Simulation summary

Calculations on a Sn–Cu defect pair (Sn_Si–Cu_i) in alpha-quartz silicon dioxide (space group #154) (charge +2, spin 1/2, about C1 symmetry, nucleus: Cu with 4 O at 1.87 to 2.22 Å, part of the defect and with the most spin) with r²SCAN on HSE06 geometries (remark: transition-metal guests' couplings missed their lab check; the orbital term is left out, and may be large) yield an anisotropic part (A∥ − A_iso)/2 of the ⁶³Cu hyperfine interaction of 253 MHz.